a-InGaZnO₄ model prepared by cooling at 270 K/ps, O atom (bonded to 2 Ga and 1 Zn at 1.84 to 1.99 Å), undefected host, quenched structure no. 8; r²SCAN with semicore states (remark: such values missed their lab check; a learned potential made the glass); electric quadrupole coupling constant C_Q of the O-17 nucleus: 4.35 MHz
ZnF₂(110) surface, ligand transfer F* + HCl → Cl* + HF, which hands Cl to a top Zn atom (originally bonded to 5 F), periodic surface cell, 1.65 nm² in area; HSE06-D3(BJ)//r²SCAN+rVV10 (remark: not checked against measurements); reaction energy at infinite separation of both reactants and products: -0.20 eV; energy change from the separated reactants to the products as adsorbed, desorption not included: -0.89 eV; product desorption energy: 0.69 eV; ΔE (separated reactants → separated products, most stable surface structure found): -0.30 eV
gas-phase reaction GaH2I → GaH + HI; transition-state theory on ωB97M-V//PBE0-D3(BJ) (remark: not checked against measurements); log10 k∞ (s⁻¹) at 200 °C: -8.9; log10 k∞ (s⁻¹) at 300 °C: -4.9; log10 k∞ (s⁻¹) at 400 °C: -2.1
formation of CuHClI from CuCl and HI by gas-phase oxidative addition; PW6B95-D3(BJ)//ωB97X-D3(BJ) (remark: the same calculation in ωB97M-V missed its lab check on transition metals' reaction enthalpies; a species has a lower, rearranged form; a species is a high-lying triplet, not what would really form); Δ_rH(298 K): 97.2 kJ/mol
non-crystalline In-Zn oxide of metal composition In:Zn = 1:1, O atom (bonded to 4 In; 2.92 Å from the defect) at interstitial H (charge -1; as H on metal; nearest metals Zn at 1.7 Å, In at 1.8 Å, Zn at 2.5 Å, In at 2.8 Å and Zn at 3.3 Å); LAK on r²SCAN geometries (remark: such values missed their lab check; a learned potential made the glass; usually not the lowest form at this charge); electric quadrupole coupling constant C_Q of the O-17 nucleus: 1.84 MHz
the reaction BH2N(CH3)2* → BHN(CH3)2* + H* on W(110); harmonic transition-state theory on RPBE//rev-vdW-DF2; log₁₀ of the forward rate constant k_f (s⁻¹) at 200 °C: 10.4; log₁₀ of the forward rate constant k_f (s⁻¹) at 300 °C: 11.0; log₁₀ of the forward rate constant k_f (s⁻¹) at 400 °C: 11.5; log10 k_b (s⁻¹ per site, unit coverages) at 300 °C: 8.5; log10 of the fraction of gas-phase collisions with the surface that lead to reaction at 300 °C: 0.0
surface-hydroxylated m-ZrO₂(1̄11) having 4.5 bridging hydroxyls (OH) per nm² and then taking up 1.5 HCl/nm², reaction HCl(g) → HCl(surface, split or whole), periodic surface cell, 1.33 nm² in area; RPBE//r²SCAN+rVV10 (remark: not checked against measurements; a rebuilt layer, which a real surface needn't reach); mean ΔE_rxn from zero up to this coverage: -1.20 eV; interval-averaged reaction energy (coverage from 0.8/nm² to the current coverage): -1.18 eV
vacant Ti site on the Si/Ti-terminated (010) facet of TiSi (structure type FeB), bulk-terminated surface; DFT-PBEsol (remark: the same calculation in r2SCAN missed its lab check on pure metals' adatoms; this ideal face wouldn't be stable in equilibrium); migration energy E_m for motion along [001]: 1.76 eV; E_f + E_m, diffusion ∥ [001], stoichiometric, 300 °C: 2.31 eV; migration barrier perpendicular to [001]: 1.74 eV; activation energy Q for diffusion transverse to [001], formation plus migration, at exact stoichiometry and 300 °C: 2.30 eV